Simulation summary

According to SCAN, monoclinic MnTa2V (P2/m) (+2% biaxial strain in the (001) plane) has a DOS near EF (about ±0.2 eV) of 0.929 states/eV per atom and a mean magnitude of the group velocity on the Fermi surface of 3.846 10⁵ m/s.
According to WC, monoclinic TaW7 (P2/m) (-2.25% uniaxial strain along [001]) has a DOS near EF (about ±0.2 eV) of 0.404 states/eV per atom.